Simulation summary

[DFT (r2SCAN)] rhombohedral ScHfSb2 (R-3m, no. 166): states at the Fermi level = 0.50 per eV per atom
[DFT (r2SCAN)] cubic Sr3Pd4Ge4 (I-43m, no. 217): states at the Fermi level = 0.57 per eV per atom
[r²SCAN+rVV10] tetragonal InBi (P4/nmm, no. 129): states at the Fermi level = 0.23 per eV per atom
[DFT (r2SCAN)] tetragonal TiRhGa5 (P4/mmm, no. 123): states at the Fermi level = 0.35 per eV per atom